First-principles data

1. KZn4Bi3 (R-3m): PET-OMat-S (machine-learned potential) Hill-averaged shear modulus GH 5.37 GPa, isotropic Young's modulus in the Voigt–Reuss–Hill (VRH) scheme 15.00 GPa, C11 39.38 GPa, C12 20.19 GPa, C13 18.40 GPa, C33 29.09 GPa
2. orthorhombic ScSbO₄ (Cmmm): PBEsol Hill-averaged shear modulus GH 92.74 GPa, isotropic Young's modulus in the Voigt–Reuss–Hill (VRH) scheme 238.1 GPa, isotropic Poisson ratio (VRH) 0.284, longitudinal acoustic velocity (polycrystalline average) 7.556 km/s, transverse elastic wave velocity in the polycrystal 4.151 km/s, Debye temperature ΘD from the average sound velocity 604.0 K
3. trigonal ordered Cs₀.₅K₀.₅CdSb (P-3m1): PBEsol Hill-averaged shear modulus GH 15.33 GPa, isotropic Young's modulus in the Voigt–Reuss–Hill (VRH) scheme 37.71 GPa, C11 71.03 GPa, C12 26.38 GPa, C13 8.31 GPa, C33 22.30 GPa
4. tetragonal ordered Zr₂.₅Ti₀.₅TaN (I4/mmm): SevenNet-l3i5 (machine-learned potential) Hill-averaged shear modulus GH 34.58 GPa, isotropic Young's modulus in the Voigt–Reuss–Hill (VRH) scheme 95.51 GPa, highest Γ-point phonon frequency of the simulation cell 546.1 cm⁻¹, isotropic Poisson ratio (VRH) 0.381, longitudinal acoustic velocity (polycrystalline average) 4.692 km/s, transverse elastic wave velocity in the polycrystal 2.058 km/s
5. trigonal ordered In₂.₅Al₀.₅N₂P (P3m1): PET-OMAD-S (machine-learned potential) Hill-averaged shear modulus GH 32.99 GPa, isotropic Young's modulus in the Voigt–Reuss–Hill (VRH) scheme 89.36 GPa, C11 138.1 GPa, C12 79.91 GPa, C13 73.80 GPa, C33 198.8 GPa
6. TaNbNi10 (P-1): PET-OMat-S (machine-learned potential) Hill-averaged shear modulus GH 80.12 GPa, isotropic Young's modulus in the Voigt–Reuss–Hill (VRH) scheme 212.1 GPa, highest Γ-point phonon frequency of the simulation cell 267.0 cm⁻¹, excess enthalpy over a mechanical mixture of C2/m TaNi₅ and C2/m NbNi₅ 0.058 meV per atom, isotropic Poisson ratio (VRH) 0.324, longitudinal acoustic velocity (polycrystalline average) 5.527 km/s
7. monoclinic AlGaIrCa (C2/m): PET-OMAD-S (machine-learned potential) Hill-averaged shear modulus GH 27.62 GPa, isotropic Young's modulus in the Voigt–Reuss–Hill (VRH) scheme 71.48 GPa, isotropic Poisson ratio (VRH) 0.294, longitudinal acoustic velocity (polycrystalline average) 3.639 km/s, transverse elastic wave velocity in the polycrystal 1.967 km/s, Debye temperature ΘD from the average sound velocity 244.4 K
8. monoclinic Ba₆O₅F (C2/m): SevenNet-0 (machine-learned potential) Hill-averaged shear modulus GH 27.21 GPa, isotropic Young's modulus in the Voigt–Reuss–Hill (VRH) scheme 70.50 GPa, isotropic Poisson ratio (VRH) 0.295, longitudinal acoustic velocity (polycrystalline average) 4.077 km/s, transverse elastic wave velocity in the polycrystal 2.196 km/s, Debye temperature ΘD from the average sound velocity 258.0 K
9. SrZrPI (R3m): PET-OMat-S (machine-learned potential) Hill-averaged shear modulus GH 22.25 GPa, isotropic Young's modulus in the Voigt–Reuss–Hill (VRH) scheme 57.07 GPa, C11 79.65 GPa, C12 23.60 GPa, C13 30.42 GPa, C33 65.66 GPa
10. CdPtGe (Pnma): PET-OMAD-S (machine-learned potential) (remark: doubtful: it relaxed to a cell whose proportions differ from the given one's by over 8%) Hill-averaged shear modulus GH 27.80 GPa, isotropic Young's modulus in the Voigt–Reuss–Hill (VRH) scheme 77.37 GPa, highest Γ-point phonon frequency of the simulation cell 204.9 cm⁻¹, isotropic Poisson ratio (VRH) 0.392, longitudinal acoustic velocity (polycrystalline average) 3.595 km/s, transverse elastic wave velocity in the polycrystal 1.517 km/s
11. trigonal BeSrAsH (P3m1): SevenNet-0 (machine-learned potential) Hill-averaged shear modulus GH 30.53 GPa, isotropic Young's modulus in the Voigt–Reuss–Hill (VRH) scheme 79.44 GPa, C11 124.4 GPa, C12 58.43 GPa, C13 40.71 GPa, C33 86.89 GPa
12. orthorhombic Ni₃Pd₂GeSi₃ (Amm2): PET-OMat-S (machine-learned potential) Hill-averaged shear modulus GH 37.78 GPa, isotropic Young's modulus in the Voigt–Reuss–Hill (VRH) scheme 104.8 GPa, isotropic Poisson ratio (VRH) 0.387, longitudinal acoustic velocity (polycrystalline average) 5.177 km/s, transverse elastic wave velocity in the polycrystal 2.227 km/s, Debye temperature ΘD from the average sound velocity 316.8 K
13. hexagonal Ni₂Y₂Te (P-6m2): SevenNet-0 (machine-learned potential) Hill-averaged shear modulus GH 25.48 GPa, isotropic Young's modulus in the Voigt–Reuss–Hill (VRH) scheme 67.71 GPa, C11 93.07 GPa, C12 56.74 GPa, C13 44.80 GPa, C33 114.8 GPa
14. rhombohedral BiCuRb₅Sb (R3m): r²SCAN Hill-averaged shear modulus GH 4.76 GPa, isotropic Young's modulus in the Voigt–Reuss–Hill (VRH) scheme 12.89 GPa, excess enthalpy over a mechanical mixture of R-3m Rb₅CuSb₂ and R-3m Rb₅CuBi₂ 0.495 meV per atom, isotropic Poisson ratio (VRH) 0.354, longitudinal acoustic velocity (polycrystalline average) 2.249 km/s, transverse elastic wave velocity in the polycrystal 1.070 km/s
15. monoclinic GaPd₆CaSr (Cm): PET-OMAD-S (machine-learned potential) Hill-averaged shear modulus GH 34.19 GPa, isotropic Young's modulus in the Voigt–Reuss–Hill (VRH) scheme 92.57 GPa, highest Γ-point phonon frequency of the simulation cell 267.0 cm⁻¹, excess enthalpy over a mechanical mixture of C2/m Ca₂Pd₆Ga and C2/m Sr₂Pd₆Ga 2.903 meV per atom, isotropic Poisson ratio (VRH) 0.354, longitudinal acoustic velocity (polycrystalline average) 4.212 km/s
16. Zr6RuSi2 (P-62m): PET-MAD-S 1.6 (machine-learned potential) Hill-averaged shear modulus GH 43.48 GPa, isotropic Young's modulus in the Voigt–Reuss–Hill (VRH) scheme 115.5 GPa, C11 163.8 GPa, C12 75.54 GPa, C13 98.57 GPa, C33 134.5 GPa
17. triclinic Bi₃Ca₃As₂PSe₂S (P1): MACE-MPA-0 (machine-learned potential) Hill-averaged shear modulus GH 28.96 GPa, isotropic Young's modulus in the Voigt–Reuss–Hill (VRH) scheme 72.43 GPa, highest Γ-point phonon frequency of the simulation cell 220.9 cm⁻¹, excess enthalpy over a mechanical mixture of Cm Ca₃Bi₃As₂PS₃ and Cm Ca₃Bi₃As₂PSe₃ -1.177 meV per atom, isotropic Poisson ratio (VRH) 0.251, longitudinal acoustic velocity (polycrystalline average) 3.891 km/s
18. CaFeIrP2 (I-4m2): PET-OMat-S (machine-learned potential) Hill-averaged shear modulus GH 69.52 GPa, isotropic Young's modulus in the Voigt–Reuss–Hill (VRH) scheme 166.1 GPa, C11 243.6 GPa, C12 78.01 GPa, C13 49.41 GPa, C33 87.77 GPa
19. cubic ZnAgCr₄S₈ (F-43m): PET-OMat-S (machine-learned potential) Hill-averaged shear modulus GH 32.27 GPa, isotropic Young's modulus in the Voigt–Reuss–Hill (VRH) scheme 85.59 GPa, C11 117.7 GPa, C12 64.19 GPa, C44 36.57 GPa, isotropic Poisson ratio (VRH) 0.326
20. tetragonal ordered CsKTe₀.₇₅Se₀.₂₅ (I4mm): PET-OMat-S (machine-learned potential) Hill-averaged shear modulus GH 4.62 GPa, isotropic Young's modulus in the Voigt–Reuss–Hill (VRH) scheme 12.28 GPa, highest Γ-point phonon frequency of the simulation cell 142.1 cm⁻¹, excess enthalpy over a mechanical mixture of P4/nmm CsKSe and P4/nmm CsKTe 4.840 meV per atom, isotropic Poisson ratio (VRH) 0.328, longitudinal acoustic velocity (polycrystalline average) 2.315 km/s
21. monoclinic Ag₂Pd₃Pt (P2₁/m): PET-OMat-S (machine-learned potential) Hill-averaged shear modulus GH 47.22 GPa, isotropic Young's modulus in the Voigt–Reuss–Hill (VRH) scheme 127.9 GPa, isotropic Poisson ratio (VRH) 0.354, longitudinal acoustic velocity (polycrystalline average) 4.081 km/s, transverse elastic wave velocity in the polycrystal 1.938 km/s, Debye temperature ΘD from the average sound velocity 257.2 K
22. orthorhombic Pt₅CoW₂ (Amm2): EAM (force field) Hill-averaged shear modulus GH 39.97 GPa, isotropic Young's modulus in the Voigt–Reuss–Hill (VRH) scheme 113.3 GPa, highest Γ-point phonon frequency of the simulation cell 193.3 cm⁻¹, excess enthalpy over a mechanical mixture of P63/mmc WCo₃ and P63/mmc WPt₃ -38.65 meV per atom, isotropic Poisson ratio (VRH) 0.418, longitudinal acoustic velocity (polycrystalline average) 3.862 km/s
23. Y5PtSe4 (I4/mmm): PBEsol Hill-averaged shear modulus GH 39.10 GPa, isotropic Young's modulus in the Voigt–Reuss–Hill (VRH) scheme 101.5 GPa, C11 138.0 GPa, C12 94.15 GPa, C13 38.21 GPa, C33 143.1 GPa
24. Sn4SiCGe4 (P1): PET-MAD-S 1.6 (machine-learned potential) Hill-averaged shear modulus GH 39.79 GPa, isotropic Young's modulus in the Voigt–Reuss–Hill (VRH) scheme 99.85 GPa, highest Γ-point phonon frequency of the simulation cell 676.4 cm⁻¹, excess enthalpy over a mechanical mixture of I-4 Si₅CGe₄ and I-4 Sn₅CGe₄ 8.835 meV per atom, isotropic Poisson ratio (VRH) 0.255, Vickers hardness (empirical model) 6.009 GPa
25. trigonal ordered SnCd₀.₂₅Hg₀.₇₅S₂ (P-3m1): PET-OMat-S (machine-learned potential) Hill-averaged shear modulus GH 8.37 GPa, isotropic Young's modulus in the Voigt–Reuss–Hill (VRH) scheme 21.28 GPa, C11 69.96 GPa, C12 20.29 GPa, C13 2.64 GPa, C33 9.70 GPa
26. orthorhombic Al₁₀NiCo₃Ti₂ (Amm2): MACE-MPA-0 (machine-learned potential) Hill-averaged shear modulus GH 84.70 GPa, isotropic Young's modulus in the Voigt–Reuss–Hill (VRH) scheme 208.5 GPa, highest Γ-point phonon frequency of the simulation cell 397.6 cm⁻¹, excess enthalpy over a mechanical mixture of I4/mmm TiNi₂Al₅ and I4/mmm TiCo₂Al₅ -1.611 meV per atom, isotropic Poisson ratio (VRH) 0.231, longitudinal acoustic velocity (polycrystalline average) 7.312 km/s
27. orthorhombic ordered Mg₀.₅Zn₀.₅Te (Pmn2₁): PET-OMAD-S+D3(BJ) (machine-learned potential) Hill-averaged shear modulus GH 15.61 GPa, isotropic Young's modulus in the Voigt–Reuss–Hill (VRH) scheme 41.98 GPa, isotropic Poisson ratio (VRH) 0.345, longitudinal acoustic velocity (polycrystalline average) 3.680 km/s, transverse elastic wave velocity in the polycrystal 1.790 km/s, Debye temperature ΘD from the average sound velocity 194.0 K
28. rhombohedral TiY₃O₆ (R3): MACE-MPA-0 (machine-learned potential) Hill-averaged shear modulus GH 55.49 GPa, isotropic Young's modulus in the Voigt–Reuss–Hill (VRH) scheme 146.9 GPa, highest Γ-point phonon frequency of the simulation cell 505.7 cm⁻¹, excess enthalpy over a mechanical mixture of R-3c Ti₂O₃ and R-3c Y₂O₃ 51.25 meV per atom, isotropic Poisson ratio (VRH) 0.324, longitudinal acoustic velocity (polycrystalline average) 6.530 km/s
29. Ga2Al5P4Sb3 (R3m): MACE-MPA-0 (machine-learned potential) Hill-averaged shear modulus GH 30.70 GPa, isotropic Young's modulus in the Voigt–Reuss–Hill (VRH) scheme 80.37 GPa, C11 114.0 GPa, C12 47.08 GPa, C13 44.57 GPa, C33 131.9 GPa
30. tetragonal Ag₅Pd₄ (I4/mmm): PET-OMAD-S (machine-learned potential) Hill-averaged shear modulus GH 45.64 GPa, isotropic Young's modulus in the Voigt–Reuss–Hill (VRH) scheme 123.9 GPa, C11 219.1 GPa, C12 86.27 GPa, C13 129.8 GPa, C33 175.7 GPa
31. monoclinic AlNi₄Fe (C2/m): MACE-MPA-0 (machine-learned potential) Hill-averaged shear modulus GH 74.38 GPa, isotropic Young's modulus in the Voigt–Reuss–Hill (VRH) scheme 196.1 GPa, isotropic Poisson ratio (VRH) 0.318, longitudinal acoustic velocity (polycrystalline average) 6.039 km/s, transverse elastic wave velocity in the polycrystal 3.119 km/s, Debye temperature ΘD from the average sound velocity 460.6 K
32. monoclinic ordered ZrPtSn₀.₂₅Ge₀.₂₅Si₀.₅ (Pm): PBE0 Hill-averaged shear modulus GH 74.56 GPa, isotropic Young's modulus in the Voigt–Reuss–Hill (VRH) scheme 194.1 GPa, highest Γ-point phonon frequency of the simulation cell 310.3 cm⁻¹, isotropic Poisson ratio (VRH) 0.302, longitudinal acoustic velocity (polycrystalline average) 5.168 km/s, transverse elastic wave velocity in the polycrystal 2.755 km/s